Computed values

formula	symmetry	theory	result
tetragonal Pt7HfGe2	I4/mmm, no. 139	DFT-r2SCAN	Pt–Ge nearest-neighbor distance 2.53 Å; Hf–Pt nearest-neighbor distance 2.83 Å; d_NN(Pt–Pt) 2.83 Å
orthorhombic GaNbTi2	Cmcm, no. 63	DFT-r2SCAN	Ti–Nb nearest-neighbor distance 2.72 Å; Ti–Ga nearest-neighbor distance 2.74 Å
ScRu6Ga5	Cmmm	DFT-r2SCAN	Ru–Ga nearest-neighbor distance 2.55 Å; Sc–Ru nearest-neighbor distance 2.69 Å
tetragonal Ta2AcCsO7	P4/mmm, no. 123	DFT-r2SCAN	Ta–O nearest-neighbor distance 1.78 Å; Ac–O nearest-neighbor distance 2.75 Å; Cs–O nearest-neighbor distance 3.22 Å
monoclinic SnCaS2	P21/c, no. 14	DFT-r2SCAN	Sn–S nearest-neighbor distance 2.63 Å; Ca–S nearest-neighbor distance 2.88 Å
monoclinic NaRbCsCl3	P21/m, no. 11	r²SCAN+rVV10	Na–Cl nearest-neighbor distance 2.71 Å; Rb–Cl nearest-neighbor distance 3.24 Å; Cs–Cl nearest-neighbor distance 3.44 Å
orthorhombic AlScBa2Se5	Cmc21, no. 36	r²SCAN+rVV10	Al–Se nearest-neighbor distance 2.33 Å; Sc–Se nearest-neighbor distance 2.59 Å; Ba–Se nearest-neighbor distance 3.20 Å
rhombohedral CeTlNa2I6	R3, no. 146	r²SCAN+U	Ce–I nearest-neighbor distance 3.16 Å; Na–I nearest-neighbor distance 3.19 Å; Tl–I nearest-neighbor distance 3.43 Å